Computed values

Within r²SCAN, an In atom (neighbours O at 2.08, 2.08, 2.23, 2.40 and 2.47 Å; nearest metal Zn at 2.98 Å; 3.77 Å from the defect) at an O vacancy holding one H (charge 0; as H on metal; the missing O was bonded to 2 Ga and 1 Zn; nearest metals Ga at 1.7 Å, Ga at 1.8 Å, Zn at 3.1 Å, Zn at 3.4 Å and In at 3.8 Å) in amorphous InGaZnO4 of low density (5.24 g/cm³) (remark: a learned potential made the glass; this form is never the stable one in HSE06) is found to have a net s spin on the atom (in its PAW sphere) of 0.031 electrons, a net p spin on the atom (in its PAW sphere) of 0.030 electrons and a net d spin on the atom (in its PAW sphere) of 0.010 electrons.